- InAl5P3As3 (space group P3m1), neutral P-on-As antisite (site 1 of 3), 36-atom cell: HSE06 density of states within about 0.4 eV of the Fermi energy 0.163 states/eV per atom
- ordered Zr<sub>0.75</sub>Ti<sub>0.25</sub>Se<sub>2</sub> (space group R-3m, No. 166): rev-vdW-DF2 density of states within about 0.4 eV of the Fermi energy 0.179 states/eV per atom, G<sub>Hill</sub> 14.86 GPa, Hill-averaged Young's modulus 38.69 GPa, C11 104.8 GPa, C12 23.60 GPa, C13 10.48 GPa
- In<sub>2</sub>CuMnS<sub>4</sub> (space group I-42m, No. 121), Tl dopant on an In site, 1 in 8: r2SCAN+rVV10 (remark: doubtful: the cells may differ in a second way, such as a distortion that only some of them made, so their differences needn't come from the stated change) density of states within about 0.4 eV of the Fermi energy 0.208 states/eV per atom, spin polarization near E<sub>F</sub> -35.49 %, total spin moment m<sub>s</sub> of the cell 19.02 μB
- V<sub>6</sub>MoAl (space group Pm-3, No. 200), Sn dopant on an Al site, 1 in 4: PBEsol density of states within about 0.4 eV of the Fermi energy 1.027 states/eV per atom